First-principles data

Crystal; Symmetry; Case; Functional; Remark; Calculated band-gap energy [eV]; lab value
Ge3Pr3Rh2; Cmcm; spin-unpolarized; DFT-r2SCAN; 4f levels left out; 0.00; -
CGeTi3; Cmcm; -; DFT-r2SCAN; -; 0.00; -
NTa; P-62m; -; DFT-r2SCAN; -; 0.00; band gap 0 eV (ε, hexagonal, a metal, no gap)
F6TiZn; Fm-3m; -; DFT-HSE06; -; 6.67; -
Ta4Ti; R-3m; -; DFT-r2SCAN; -; 0.00; -
AsSeSn; C2/m; -; DFT-HSE06; -; 0.86; -
Cu2GaS3; Cc; -; DFT-r2SCAN; -; 0.00; -
O4TiV2; Fd-3m; -; DFT-HSE06; -; 2.18; -